1. ordered Nb2In0.5Al0.5C [P-6m2, hexagonal]: r²SCAN ΔEf -0.59 eV/atom
2. Z phase (CrNTa): r²SCAN ΔEf -0.82 eV/atom
3. Al3Cu2Ni [P4/mmm, tetragonal]: LDA ΔEf -0.38 eV/atom
4. AgAuBaSeSiTe3 [P1, triclinic]: PET-OMat-S (machine-learned potential) ΔEf -0.59 eV/atom
5. ordered Al0.625Ga0.375As [Pmm2, orthorhombic]: GGA-PBEsol ΔEf -0.39 eV/atom
6. calcio-olivine (Ca2O4Si): r²SCAN ΔEf -3.35 eV/atom [experiment: formation enthalpy = -539 kcal/mol (γ, single crystal, 298 K)]
7. BrCs2F3Pd [Amm2, orthorhombic]: GGA-PBEsol ΔEf -1.96 eV/atom
8. Al2GeSnSr3 [Imm2, orthorhombic]: GGA-PBEsol ΔEf -0.52 eV/atom
9. F6HgK2 [Fm-3m, cubic]: GGA-PBEsol ΔEf -1.76 eV/atom
10. Br4Fr3K [Cmmm, orthorhombic]: HSE06 ΔEf -1.88 eV/atom
11. CoPdNi4 [Pm]: PET-OMat-S (machine-learned potential) ΔEf 0.04 eV/atom
12. Cd5LaSr4 [P4/mmm, tetragonal]: SOGGA ΔEf -0.28 eV/atom
13. FTeY [P6_3/mmc, hexagonal]: HSE06 ΔEf -2.78 eV/atom
14. CrPtF6 [P-1], spins ferromagnetic: HSE06 (remark: doubtful: it includes the strain energy of another functional's geometry) ΔEf -2.11 eV/atom
15. Cs2Hg2Se3 [C2/m, monoclinic]: PET-OMAD-S (machine-learned potential) ΔEf -0.67 eV/atom
16. BaIn [Pm-3m, cubic]: r²SCAN ΔEf -0.51 eV/atom